DFT results

## ZnGe(NH3)2S3 (R3), start: r²SCAN
GW (G0W0@r2SCAN) results
computed band gap: 4.8 eV

## Hf2 In1 Mn1 (P4/mmm)
r2SCAN results
density: 11.81 g/cm³
energy above competing phases: 78 meV/atom
cohesive energy: 4.73 eV/atom
states at Fermi level: 0.24 per eV per atom

## Ba1 Co4 Pt2 (P$\bar{3}$)
r2SCAN results
density: 10.32 g/cm³
energy above competing phases: 97 meV/atom
cohesive energy: 4.89 eV/atom
states at Fermi level: 0.53 per eV per atom

## NiIn2SnO6 (P21/c)
r2SCAN+U results
magnetic moment: 0.0 μB/atom

## Al1 As3 Zn3 (I$\bar{4}$m2)
r2SCAN+rVV10 results
formation energy: -0.3 eV/atom

## Bi2ZnTiO6 (P2)
r2SCAN+D4 results
magnetic moment: 0.0 μB/atom

## Ca2 Ge1 Pd3 (R$\bar{3}$m)
derived from r2SCAN and from the RPA on formation and cohesion (on r2SCAN's orbitals) results
disagreement between the RPA's formation energy and the functional's: 0.04 eV per atom

## Ba1 La2 Mo1 O6 (P2$_1$), double counting: following, bands: pbesol, kelvin: 600
PBEsol+DMFT at 600 K results
magnetic ions' share of the states at the poorer edge of that gap: 72 %

## D8m W$_5$Si$_3$
r2SCAN results
shear modulus: 137 GPa
Young's modulus: 354 GPa

## Bi2 Fe1 O5 (P1)
r2SCAN results
largest atomic moment: 3.56 μB
magnetisation: 0.00 T
lead of parallel spins over the best other order: -221 meV per magnetic atom

## Mn1 Mo3 (Fm$\bar{3}$m), (331) slab
r2SCAN results
surface energy: 2.8 J/m2

## Ga1 Hf1 N2 (R$\bar{3}$m)
r2SCAN results
formation energy: -0.9 eV/atom